With r2SCAN, we obtain for bulk diffusion of Sc in Al (remark: this method missed its lab check) a Sc_Al–V_Al pair migration barrier of 1.00 eV.